First-principles data

formula  symmetry  case  functional  remark  result
V<sub>2</sub>MoPd  P4/nmm  -  MACE-MPA-0 (machine-learned potential)  -  lowest ω<sub>opt</sub>(Γ) (< 0 if imaginary) 67.42 cm^-1
KGeSb  R3m  -  DFT (PBEsol)  -  calculated band gap 0.33 eV
ZnCdSn<sub>2</sub>O<sub>6</sub>  R3  -  MACE-MPA-0 (machine-learned potential)  -  mean atomic volume 12.3 Å³ per atom
CdTlPSe  R3m  -  WC  doubtful: the gap is so narrow that the bands may be crossed or inverted  calculated band gap 0.02 eV
BaSn<sub>3</sub>Pd  I4mm  -  DFT (PBEsol)  -  out-of-plane (c-axis) ρλ product 24.28 10⁻¹⁶ Ω m²
Y<sub>4</sub>AgZn  P4/mmm  -  DFT (r2SCAN)  -  mean atomic volume 27.0 Å³ per atom
SiHF<sub>3</sub>  Cmc2<sub>1</sub>  at 4.5 GPa  rVV10  -  mean atomic volume 11.0 Å³ per atom
Na<sub>2</sub>ZnSiSe<sub>4</sub>  I-42m  -  PBEsol+D4  -  static dielectric constant 12.3
ZnSeF  C2  +0.8% biaxial strain in the (001) plane  DFT (PBEsol)  -  mean atomic volume 21.1 Å³ per atom
ordered In<sub>0.5</sub>Ga<sub>0.5</sub>Te  P3m1  -2.4% biaxial strain in the (0001) plane  HSEsol  -  calculated lowest direct bandgap 1.393 eV
InPO<sub>4</sub>  Cmmm  +1.8% shear strain between [010] and [100]  SevenNet-l3i5 (machine-learned potential)  -  lowest ω<sub>opt</sub>(Γ) (< 0 if imaginary) -108.8 cm^-1
Ca<sub>2</sub>Al<sub>3</sub>  Fdd2  -  hybrid DFT (HSE06)  -  enthalpy of formation -0.25 eV/atom